| Compound | Space group | System | Functional | Result |
|---|---|---|---|---|
| Mn-Fe-Co compound Mn2FeCo | R3m | - | GGA-PBEsol | E_form 0.03 eV per atom |
| Pd-Cu compound Pd8Cu3 | C2/m | - | PET-OMat-S (machine-learned potential) | B0 158 GPa |
| V-Ir compound V7Ir | I4/mmm | neutral Ir monovacancy (v(Ir)), 32-atom cell | HISS | N(E) within ~0.4 eV of EF 0.733 states/eV per atom |
| CaYAuAg | F-43m | (110) surface, 7.6 Å film | PET-OMat-S (machine-learned potential) | surface energy 0.67 J/m2 |
| RbKSb2S4(100) | C2 | 7.6 Å film | HSE | surface energy 0.17 J/m2 |
| W2Mo3S4Se6 | Cm | - | HSE06+D3(BJ) | calculated largest gap near EF 1.448 eV; calculated electronic gap between occupied and empty levels 1.448 eV |
| Ni2Ge3O8 | C2/m | - | MACE-MPA-0 (machine-learned potential) | softest optical mode frequency at q = 0 (negative if unstable) 143.3 1/cm |
| cesium cadmium bromide (Cs3CdBr5) | I4/mcm | neutral Cs monovacancy (V(Cs)) (11-fold site), 36-atom cell | r²SCAN | average outward movement of the atoms coordinating the defect site 0.044 Å; largest atomic shift in the host crystal 0.283 Å |